Calculated properties

GaAs [F$\bar{4}$3m], ordered alloy formed by replacing 1 out of every 8 As atoms with Bi, neutral Ga8As7Bi cell of symmetry F-43m, in shear on (111) along [11-2], other stresses relaxed / DFT-r2SCAN / distance between the Ga-Bi neighbours that the load stretches most (at 0% shear strain): 2.617 Å / distance between the Ga-Bi neighbours that the load stretches most (at 1.4% shear strain): 2.621 Å / distance between the Ga-Bi neighbours that the load stretches most (at 3.5% shear strain): 2.625 Å / distance between the Ga-Bi neighbours that the load stretches most (at 7% shear strain): 2.631 Å / distance between the Ga-Bi neighbours that the load stretches most (at 10.5% shear strain): 2.640 Å / distance between the Ga-Bi neighbours that the load stretches most (at 14% shear strain): 2.649 Å